Simulation summary

(0001) face of beta-Si₃N₄ bearing 6.0 NH₂ and 6.0 NH species per square nanometre, Cl atom (in AlCl2H5HfN3; bonded to Al; accepting 2 H bonds from N) of the adsorbed product of the step Hf-N-H* + AlCl3 → Hf-N-AlCl2* + HCl (earlier: HfCl4 binds at N-H and loses Cl as HCl, then NH3 replaces the grafted group's Cl with NH2, releasing HCl (three times)), surface concentration Γ = 0.67 nm⁻² by PBEsol ΔSCF on r²SCAN+rVV10 geometries (remark: not checked against measurements; the product may have lower forms) -> Cl 2p3/2 BE shift (reference: Cl attached to Al in AlCl₃ vapor) -3.73 eV
OH/H-terminated AlN(101̄0) (one OH on each top-layer Al, one H on each top-layer N), Cl atom (in Cl3Si; bonded to Si; one of 3 alike) of reacted SiCl4 (split into Cl3Si (on O) and Cl (with no bond to the surface)), surface concentration Γ = 1.08 nm⁻² by PBEsol ΔSCF on r²SCAN+rVV10 geometries (remark: not checked against measurements; the surface is metastable, as it has a lower form; other products may be lower) -> Cl 2p3/2 BE shift (reference: Cl attached to Si in SiCl₄ vapor) -2.23 eV